HfO2 (Pca21), Si on Hf's site next to a vacancy of O, charge -3, spin 1/2, on the O site with 3 Hf at a mean 2.10 Å, about C1 symmetry, nucleus: Hf with 6 O at 2.08 to 2.76 Å and 1 Si at 2.59 Å, 2.59 Å from the atom with the most spin; PBEsol on HSE06 geometries (remark: hardly checked against measurements for such a metal; the electron may be partly the host's own; the orbital term is left out, and may be large; the isotropic part lacks core polarization); A_iso(¹⁷⁷Hf): -21.6 MHz; ¹⁷⁷Hf dipolar HFC A_dip (A∥ = A_iso + 2A_dip): -5.51 MHz